Calculations on Ca2InAlO5 [Cmc21] with r2SCAN (remark: signs depend on the cell's orientation) yield an electrooptic constant r33 of 1.77 pm/V, an electrooptic constant r13 of 0.62 pm/V, an electrooptic constant r23 of -0.05 pm/V, an electrooptic constant r42 of -0.04 pm/V and an electrooptic constant r51 of 0.00 pm/V.
With r2SCAN, we obtain for rhombohedral Y(HCO2)3 [R3m] (remark: signs depend on the cell's orientation) an electrooptic constant r22 of -2.43 pm/V, an electrooptic constant r51 of -1.40 pm/V, an electrooptic constant r33 of 1.15 pm/V and an electrooptic constant r13 of -0.71 pm/V.
With r2SCAN, we obtain for GaSnIrS2 [Cm] (remark: signs depend on the cell's orientation) an electrooptic constant r11 of -4.26 pm/V, an electrooptic constant r21 of -2.14 pm/V, an electrooptic constant r62 of -2.02 pm/V, an electrooptic constant r23 of 1.78 pm/V, an electrooptic constant r31 of -1.59 pm/V and an electrooptic constant r53 of -1.59 pm/V.
With r2SCAN, we obtain for cubic CoAsS [P213] (remark: signs depend on the cell's orientation) an electrooptic constant r41 of 0.16 pm/V.
With r2SCAN, we obtain for triclinic La3Y13O24 [P1] (remark: signs depend on the cell's orientation) an electrooptic constant r51 of -0.03 pm/V, an electrooptic constant r61 of 0.02 pm/V, an electrooptic constant r12 of 0.02 pm/V, an electrooptic constant r53 of 0.01 pm/V, an electrooptic constant r22 of -0.01 pm/V and an electrooptic constant r42 of 0.00 pm/V.
Calculations on tetragonal GaAlP2 [P-4m2] with r2SCAN (remark: signs depend on the cell's orientation) yield an electrooptic constant r13 of 1.17 pm/V and an electrooptic constant r51 of 1.10 pm/V.
With r2SCAN, we obtain for monoclinic Al10Si2O19 [Pm] (remark: signs depend on the cell's orientation) an electrooptic constant r33 of -0.78 pm/V, an electrooptic constant r42 of 0.24 pm/V, an electrooptic constant r53 of 0.22 pm/V, an electrooptic constant r31 of 0.19 pm/V, an electrooptic constant r13 of -0.16 pm/V and an electrooptic constant r62 of -0.10 pm/V.
With r2SCAN, we obtain for hexagonal BiTa7O19 [P6322] (remark: signs depend on the cell's orientation) an electrooptic constant r41 of -1.12 pm/V.
With r2SCAN and r2SCAN+rVV10, we obtain for cubic Au3NbTe4 [P-43m] (remark: signs depend on the cell's orientation) an electrooptic constant r41 of -1.26 pm/V.
With r2SCAN and r2SCAN+rVV10, we obtain for MgSnAsP [I212121] (remark: signs depend on the cell's orientation) an electrooptic constant r63 of -3.31 pm/V, an electrooptic constant r41 of -3.21 pm/V and an electrooptic constant r52 of -3.01 pm/V.
Calculations on Cu4ZrSe4 [I-42m] with r2SCAN (remark: signs depend on the cell's orientation) yield an electrooptic constant r63 of 2.76 pm/V and an electrooptic constant r41 of 2.54 pm/V.
Calculations on Ca3Ga4O9 [Cmm2] with r2SCAN (remark: signs depend on the cell's orientation) yield an electrooptic constant r33 of -1.00 pm/V, an electrooptic constant r51 of 0.60 pm/V, an electrooptic constant r13 of -0.41 pm/V, an electrooptic constant r23 of -0.05 pm/V and an electrooptic constant r42 of -0.02 pm/V.
With r2SCAN, we obtain for Li2TaNbO6 [P4mm] (remark: signs depend on the cell's orientation) an electrooptic constant r51 of 17.5 pm/V, an electrooptic constant r33 of 11.2 pm/V and an electrooptic constant r13 of 6.58 pm/V.
Calculations on trigonal GaAlTeS [P3m1] with r2SCAN and r2SCAN+rVV10 (remark: signs depend on the cell's orientation) yield an electrooptic constant r22 of -1.65 pm/V, an electrooptic constant r51 of 1.51 pm/V, an electrooptic constant r33 of -1.09 pm/V and an electrooptic constant r13 of 0.65 pm/V.
Calculations on monoclinic POF [P21] with r2SCAN and r2SCAN+rVV10 (remark: signs depend on the cell's orientation) yield an electrooptic constant r12 of -0.94 pm/V and an electrooptic constant r61 of -0.33 pm/V.
With r2SCAN, we obtain for trigonal InGa3N4 [P3m1] (remark: signs depend on the cell's orientation) an electrooptic constant r13 of -1.09 pm/V, an electrooptic constant r51 of -0.91 pm/V, an electrooptic constant r22 of 0.48 pm/V and an electrooptic constant r33 of 0.16 pm/V.